HSE06 on r2SCAN geometries gives an O atom (bonded to 3 In; 2.75 Å from the defect) at an O vacancy (charge 0; the missing O was bonded to 3 In; nearest metals In at 1.6 Å, In at 2.2 Å, In at 2.6 Å, In at 2.8 Å and Ga at 3.0 Å) in amorphous In-Ga oxide (In:Ga = 3:1) (remark: such values missed their lab check; a learned potential made the glass) a ¹⁷O quadrupole coupling C_Q (eQV_zz/h) of 5.61 MHz.

ωB97M-V//ωB97X-D3(BJ) predicts that the gas-phase dissociation SbCl2(OiPr)⁻ → SbCl2 + OiPr⁻ (remark: not checked against measurements) has a reaction energy for dissociation at 0 K of 2.93 eV.

PBE0-D3(BJ)/SMD//B3LYP-D4 gives aqueous-phase oxidation of SiH2(OH)-H at the Si-H bond by the HO2⁻ anion (3 further explicit waters, etchant at 1 mol/L, multistep oxidation) (remark: this method missed its lab check) a ΔG of the reactant complex vs. separated reactants (25 °C) of -12.5 kJ/mol, a G_rel of the 1st TS (forming Si–O bond, 25 °C, zero at separated reactants) of 21.5 kJ/mol, a ΔG(INT) vs. separated reactants (adduct, 25 °C) of -5.3 kJ/mol, a ΔG‡ of TS2 for H transfer with O–H formation, Si–H cleavage and O–O cleavage at 25 °C, measured from the separated reactants of 39.8 kJ/mol and a relative free energy of the product complex (PC) at 25 °C, with the sum of the isolated reactants set to zero of -443.3 kJ/mol.

r²SCAN gives ZnTe (F-43m) (in tension along [100], other stresses relaxed) (remark: this method missed its lab check; in r2SCAN an instability sets in before the peak) a tensile σ_ideal (first true-stress peak) of 17.1 GPa and a theoretical strength as a fraction of the modulus of elasticity E of 0.380.

B3LYP-D4/C-PCM gives the third intermediate (INT3) in the aqueous cleavage of the Si-N bond of SiF3-NHSiH3, a silicon nitride cluster model, by the HF2⁻ anion (2 further explicit waters, etchant at 1 mol/L, associative path; at this point: adduct) a Si–N distance to the leaving group of 1.974 angstrom, a new Si–O bond length of 1.791 angstrom and an angle between the newly formed bond and the leaving-group bond of 89 °.

r2SCAN ΔSCF gives an O atom (neighbours Zn at 1.98 Å (which has 4 O), Zn at 2.05 Å (4 O), Zn at 2.05 Å (4 O), In at 2.22 Å (5 O); 2.46 Å from the defect) at an O vacancy (charge +2; the missing O was bonded to 1 In and 3 Zn; nearest metals Zn at 2.2 Å, In at 2.3 Å, Zn at 2.3 Å, Zn at 2.5 Å and Zn at 3.3 Å) in non-crystalline In-Zn oxide of metal composition In:Zn = 1:5 (remark: not checked against measurements; a learned potential made the glass; without the cell's charged background, about 0.2 eV higher per unit of positive charge) an O 1s chemical shift in binding energy, referenced to the average of all O sites in the defect-free film of 0.34 eV.

HSE06 ΔSCF on r2SCAN+rVV10 geometries predicts that an N atom (bonded to 2 C and Al, and to Hf of the surface; one of 2 alike) of intact adsorbed Al(NMe2)3 on monoclinic HfO2(-111) hydroxylated to 2.3 bridged and 2.3 terminal OH groups/nm² (coverage 0.76 per nm²) (remark: not checked against measurements) has a N 1s binding energy shift relative to N bonded to 2 C and Al in gas-phase Al(NMe2)3 of -0.42 eV.

r²SCAN predicts that Si (#194) (hexagonal-diamond structure, in shear on (0001) along [2-1-10], other stresses relaxed) has a Si–Si distance for the most elongated Si–Si neighbor pair under 17.5% shear strain of 2.401 angstrom, a Si–Si distance for the most elongated Si–Si neighbor pair under 21% shear strain of 2.407 angstrom, a Si–Si distance for the most elongated Si–Si neighbor pair under 24.5% shear strain of 2.411 angstrom, a Si–Si distance for the most elongated Si–Si neighbor pair under 28% shear strain of 2.412 angstrom and a Si–Si distance for the most elongated Si–Si neighbor pair under 31.5% shear strain of 2.407 angstrom.

PBEsol ΔSCF on HSE06 geometries gives a Si atom (bonded to 1 F at 1.64 Å and 4 O at 1.68 to 1.74 Å; bonded to the added F; 2.4 Å into the amorphous SiO2 from the interface at the Si face (0001) of 4H-SiC) at a regular C-C bond with added F (charge -1; 0.2 Å into the 4H-SiC from the interface at the Si face (0001) of 4H-SiC) in a stack of SiO2 on the polar faces of 4H-SiC (model 4) (remark: atoms' shifts narrowly missed their lab check; one small model of the interface; the passivant doesn't stay bonded at the defect; the frozen core made Si's shifts 12% too large in test molecules; includes this model's interface dipole) a ΔBE(Si 2p) vs. the interior average of defect-free 4H-SiC of 1.55 eV, a Si 2p ΔBE (initial-state part, ref. mean BE inside 4H-SiC without the defect) of 0.26 eV and a final-state contribution to the Si 2p core-level shift relative to the mean line inside defect-free 4H-SiC of 1.29 eV.

r2SCAN+rVV10//rev-vdW-DF2 predicts that the reaction Ru(C2H5)Cp(CO)2* → Ru(cyclo[CCHCHCHCH])(C2H5)(CO)2* + H* on Ru(10-15) precovered with 8.9 CO per nm² (1.69 nm² cell) (remark: the same calculation in rev-vdW-DF2 missed its lab check on clean surfaces' barriers; the barrier may be far too high, as the path may not begin at the reactant's lowest pose; any barrier to entering the layer is left out) has a TS energy vs. gas-phase reactant of -2.02 eV.

r²SCAN predicts that a Ga atom (bonded to 4 O; 3.76 Å from the defect) at an O vacancy holding one H (charge -1; as H on metal; the missing O was bonded to 2 In and 2 Ga; nearest metals Ga at 1.6 Å, In at 2.1 Å, Ga at 2.2 Å, In at 2.8 Å and Zn at 3.4 Å) in amorphous oxide with a metal composition of In:Ga:Zn = 3:2:1 (remark: not checked against measurements; a learned potential made the glass; it may ionize in a larger cell; metals trap two of the electrons, and in HSE06 such forms are almost never as stable as charge +1; without the cell's charged background, about 0.2 eV higher per unit of positive charge; with the core hole its sign may differ) has an initial-state ΔBE(Ga 1s) vs. the Ga mean in the defect-free film of -0.21 eV and an initial-state ΔBE(Ga 1s) vs. the same atom without the defect of -0.24 eV.

RPBE ΔSCF on r2SCAN+rVV10 geometries gives a C atom (in a molecule with no bond to the surface; bonded to 3 H and N; C-N 1.45 Å; one of 2 alike) of intact adsorbed Ta(NMe2)5 on NiAl(110) (clean surface) (coverage 1.08 per nm²) (remark: not checked against measurements; the hole is probably overscreened in this small cell; a charge-transfer final state, so the main line may lie higher) a C 1s XPS chemical shift vs. C bonded to 3 H and N in gas-phase Ta[N(CH3)2]5 (adsorbate-free surface work function added) of 0.46 eV.

r²SCAN gives a Si vacancy with added 3 H near the interface of amorphous SiO2 on amorphous InGaZnO4 (1.8 Å into the amorphous SiO2 from interface 1) (remark: one site in one model; includes a wider rearrangement of the stack; not checked against measurements) a binding energy (positive if bound) relative to 3 separate atoms of interstitial H 4.1 Å into the amorphous SiO2, Fermi level at the VBM of amorphous InGaZnO4 of 1.57 eV.

r²SCAN gives an O atom (bonded to 2 In and 1 Ga; 2.94 Å from the defect) at interstitial H (charge -1; as a hydroxyl; nearest metals Ga at 2.4 Å, In at 2.7 Å, Ga at 2.8 Å, Ga at 3.1 Å and Ga at 3.2 Å) in non-crystalline In-Ga oxide of metal composition In:Ga = 1:2 (remark: such values missed their lab check; a learned potential made the glass; metals trap two of the electrons, and in HSE06 such forms are almost never as stable as charge +1; includes a lasting rearrangement of the glass) a ¹⁷O quadrupole coupling C_Q (eQV_zz/h) of 5.38 MHz and an asymmetry ηQ of the quadrupole coupling tensor of 0.43.

HSE06 gives V_O near the Al2SiO5/GaN(0001) interface (3.3 Å into the amorphous Al2SiO5 from interface 2, the N face, (000-1), of GaN against Al2SiO5, at a site bonded to 1 Al + 1 Si) (remark: one site in one model; one charge is only metastable; a nearby site is lower; a lower state of another sort isn't counted; includes a wider rearrangement of the stack; a lower structure may be missing; this method missed its lab check; includes rebonding) a vertical trap level above EV of GaN, charge state +1 → +2 of 0.34 eV, a reorganization energy in the final charge state, q = +1 → +2 of 3.16 eV and a mass-weighted displacement ΔQ between charge states +2 and +1 of 22.9 amu^½ Å.

r²SCAN predicts that an In atom (bonded to 6 O; 3.71 Å from the defect) at an O vacancy holding one H (charge -1; as H on metal; the missing O was bonded to 2 Ga and 2 Zn; nearest metals Ga at 1.6 Å, Zn at 1.7 Å, Zn at 2.0 Å, Ga at 2.5 Å and Zn at 3.4 Å) in a-InGaZnO4 (cooling rate 3 K/ps) (remark: such values missed their lab check, which had only other elements; a learned potential made the glass; it may ionize in a larger cell; metals trap two of the electrons, and in HSE06 such forms are almost never as stable as charge +1) has a C_Q (e²qQ/h) of ¹¹⁵In of 244 MHz and an asymmetry ηQ of the quadrupole coupling tensor of 0.15.

r2SCAN+rVV10 gives one adsorbed Pb atom on an Pd(111) substrate (remark: this method missed its lab check on barriers; the slab's magnetism may be an artefact) a lowest-barrier direction's hop activation energy of 0.112 eV.

HSE06 predicts that near-interface O vacancy in SiO2/Si(111) (4.5 Å into the amorphous SiO2 from interface 1, at a site bonded to 2 Si) (remark: one site in one model; one charge is only metastable; this method missed its lab check) has a +2/0 trap level above the valence band edge of amorphous SiO2 of 2.32 eV, a conduction band minimum of amorphous SiO2 minus the (+2/0) charge transition level of 5.15 eV, a defect level (+1/0) above EV of silicon of -1.85 eV, a depth of the (+1/0) transition level below the Si conduction band edge of 2.98 eV, a +1/0 trap level above the valence band edge of amorphous SiO2 of 1.70 eV and a conduction band minimum of amorphous SiO2 minus the (+1/0) charge transition level of 5.77 eV.

r²SCAN gives the H-C pair (H_i–C_N) in h-BN (at the measured lattice, charge 0) a B Bader charge (mean of 3 atoms, 1.7 Å from defect centre) of 2.13 e, a N Bader charge (mean of 6 atoms, 2.7 Å from defect centre) of -2.22 e, a Bader charge of one B atom 2.7 Å from the defect center of 2.21 e, a Bader charge of one B atom 3.0 Å from the defect center of 2.22 e, a N Bader charge (mean of 3 atoms, 3.0 Å from defect centre) of -2.22 e and a B Bader charge (mean of 3 atoms, 3.9 Å from defect centre) of 2.22 e.

ωB97M-V//ωB97X-D3(BJ) gives the gas-phase dissociative ionization e⁻ + Y(NH2)(NEtMe)2 → Y(NEtMe)2⁺ (rearranged) + NH2 + 2 e⁻ (remark: not checked against measurements) a thermodynamic threshold energy at 0 K of 9.02 eV.

r²SCAN gives an O atom (bonded to 3 In and 1 Zn; 3.78 Å from the defect) at interstitial H (charge -1; as a hydroxyl; nearest metals In at 2.4 Å, In at 2.7 Å, In at 2.7 Å, In at 3.0 Å and Ga at 3.2 Å) in amorphous oxide with a metal composition of In:Ga:Zn = 3:1:1 (remark: such values missed their lab check; a learned potential made the glass; the structure isn't a minimum in HSE06; it may ionize in a larger cell; metals trap two of the electrons, and in HSE06 such forms are almost never as stable as charge +1) a ¹⁷O quadrupole coupling C_Q (eQV_zz/h) of -2.76 MHz and an asymmetry ηQ of the quadrupole coupling tensor of 0.21.

RPBE on r2SCAN geometries gives La_Ru in a-Ru70Ta30 (mean over sites) (remark: the same calculation in r2SCAN missed its lab check; a learned potential made the glass; some hops differ from the host atom's; only 1 site gave a value; sites were chosen for an easy hop of the host's atom) an excess activation energy of vacancy-mediated hopping over Ru's own (hop barrier difference less vacancy binding) of -2.76 eV.

PBEsol on r2SCAN+rVV10 geometries gives the short-circuited Zr/wz-ZnO/Zr heterostructure with all layers (0001)-oriented (8 cation planes thick, hcp Zr strained to fit the film, single domain) (remark: the same calculation in HSE06 missed its lab check; an interface reacted; sensitive to the k-mesh; a band edge is near the Fermi level in r2SCAN+rVV10, so carriers may spill into the film) an electron Schottky barrier height with polarization pointing away from the interface of -0.45 eV, an EC − EF at the interface that the polarisation points towards of -0.48 eV, an EF − EV at the interface that the polarisation points away from of 1.16 eV and a hole barrier height for polarization directed toward the interface of 1.19 eV.

r2SCAN + one-dimensional multiphonon theory with HSE06 coupling gives Rh on Sn's site in rutile SnO2 (P42/mnm) (net spin 1 μB at charge 0 and 0 μB at charge -1) (remark: other routes probably dominate; such values missed their lab check badly, and real capture can be far faster) a direct multiphonon electron capture cross-section at room temperature, charge state 0 of 1.4e-20 cm² and a direct non-radiative multiphonon capture cross-section for holes at room temperature, defect initially in charge state -1 of 7.4e-17 cm².

LDA gives polar orthorhombic (Pca21) Hf0.5Zr0.5O2 with Sc on 6.25% of the cation sites and W on 3.12% of the cation sites (stress-free, one quasi-random Zr15Hf14Sc2WO64 cell, uniform polarization reversal through the tetragonal structure) (remark: not checked against measurements) a ferroelectric switching barrier of 53.4 meV per formula unit, an energy of the switched state relative to the initial state, with the dopant sites unchanged of -1.3 meV per formula unit and a spontaneous polarization Ps (half the switched charge along c) of 56.5 μC/cm2.

ωB97M-V/SMD//B3LYP-D4 with no outer waters gives aqueous [Mg(C2H5O7P2)(H2O)4]⁻ (octahedral, singlet, ligand bound by 2 phosphoryl O, protonated at alcohol O and phosphoryl O; ligand, in any protonation state: 1-hydroxyethane-1,1-diphosphonate) an intrinsic atomic orbital partial charge on magnesium of 1.64 e, a total IAO partial charge on 1-hydroxyethane-1,1-diphosphonate of -2.66 e, an average intrinsic atomic orbital (IAO) charge per coordinated water molecule of 0.00 e and an IAO charge on the most positive H of 0.432 e.

LDA on r2SCAN+rVV10 geometries gives a short-circuited Pt(111)/Hf0.5Zr0.5O2(111)/Pt(111) capacitor with the film in the ferroelectric Pca2_1 phase (6 cation planes thick, ordered alloy, fcc Pt strained to fit the film, abrupt single-domain model, polarization counted from cubic fluorite, with Y in place of all the outermost cations and 1/2 O removed for each outermost cation at its top interface, polarized away from the top interface) (remark: not checked against measurements) a normal component of the electric field within the film (negative if directed against the polarisation) of -6.0 MV/cm.

DD-PBE0 on HSE06 geometries predicts that a substitutional Sn impurity at the P site (SnP) in cubic GaP (charge 0, spin 1/2, about C1 symmetry, nucleus: Sn with 4 Ga at 2.52 to 2.66 Å, part of the defect and with the most spin) has a spin density integrated over the atom's Voronoi cell of 0.254 electrons.

r2SCAN on r2SCAN+rVV10 geometries predicts that reacted SiH3(NMe2) (split into C2H8NSi (on O) and H (on Si)) on amorphous SiO2 after drying, with 1.4 free OH/nm² and exposed, strained Si centers (coverage 0.69 per nm²) (remark: one small patch, and a learned potential made the glass; the surface is metastable, as it has a lower form; other products may be lower) has a ΔE_vac relative to the adsorbate-free surface of -0.40 eV.

transition-state theory on ωB97M-V//r2SCAN+rVV10 gives the ligand transfer F* + BCl3 → Cl* + BFCl2, which hands Cl to a top Ba atom (originally bonded to 7 F) on BaF2(111) surface (1.48 nm² cell) (remark: r2SCAN+rVV10 missed its lab check on barriers; a lower path may exist; the products lie above the transition state; the saddle may be that of another motion) a log10 of the rate constant (s⁻¹) from the adsorbed state at 150 °C of 7.4, a log10 of the rate constant (s⁻¹) from the adsorbed state at 250 °C of 8.5 and a log10 of the rate constant (s⁻¹) from the adsorbed state at 350 °C of 9.3.

r²SCAN gives an extra Na atom in amorphous Ta2N (relaxed from the largest voids, mean over sites) (remark: not checked against measurements; a learned potential made the glass; the glass settled further at some sites; an estimate, as the glass settled further at some sites) an E_sol (ref. bulk Na) of 1.62 eV.

PBEsol ΔSCF on r2SCAN+rVV10 geometries gives a surface Zr atom (bonded to 6 O, and to O of the adsorbate; 1.6 Å below the adsorbate-free surface's top heavy atom) beside intact adsorbed N2O on hydroxylated (-111) surface of monoclinic ZrO2 with 4.5 bridging OH groups per nm² (coverage 0.75 per nm²) (remark: its lab check passed, but had no case like this; its calibration, in a metal, may not carry over; less sure for a transition metal in a compound) a BE(Zr 3d5/2) relative to E_vac of the surface prior to adsorption (single-line experimental calibration) of 185.63 eV.